DFT results

Formula & Case & Theory & Remark & Computed first moment of the lowest minority-spin in-gap impurity band above the VBM [eV] & Computed onset of the lowest minority-spin impurity band in the gap relative to E$_{VBM}$ [eV] & Computed maximum energy of the lowest minority-spin defect band in the gap above the valence band edge [eV] & Lowest in-gap impurity-band occupancy (minority spin) [%] & Percentage of the lowest minority-spin impurity band in the gap residing on Se [%] & Proportion of the lowest in-gap impurity band localised on the neighbours of Se (minority spin) [%] \\
\hline
AlN (P63mc) at a doping level of 3.0×10²¹ cm⁻³ (6.25% substitution of N by Se) & periodic charge-neutral doping, pristine r2SCAN lattice constants, SOC not included & TASK on r2SCAN geometries & not checked against measurements; the structure may be peculiar to so small a cell & 0.18 & -0.27 & 0.55 & 100 & 35 & 10 \\